First-principles data

Calculations on CuInPI (space group I2₁2₁2₁, No. 24) (+3% biaxial strain in the (100) plane) with PET-OMat-S (machine-learned potential) yield a volume of 28.3 Å³/atom.
With optB88-vdW, we obtain for InGa2AlSe6 (space group R3) (-2% uniaxial strain along [0001]) an energy relative to the unstrained cell of 2.419 meV/atom and a uniaxial stress, positive in tension of -1.657 GPa.